Computed values

Q: What does Boltzmann transport at a constant relaxation time (r2SCAN's bands fitted to HSE06's, with spin-orbit coupling) give for SnGeO3 in R-3 (temperature: 900, bands: hse06, doping: 21)?
A: The Seebeck coefficient with 10²¹ electrons per cm³ at 900 K from the bands alone is -139 μV/K, the conductivity mass with 10²¹ electrons per cm³ at 900 K is 1.02 mₑ, the complexity factor with 10²¹ electrons per cm³ at 900 K is 2.4, the peak power factor with electrons at 900 K for 10 fs is 55.6 μW/(cm K²), the peak power factor with electrons at 900 K for 10 fs along the best axis is 76.4 μW/(cm K²) and the ratio of the best axis's peak power factor with electrons at 900 K to the worst axis's at that doping is 5.5.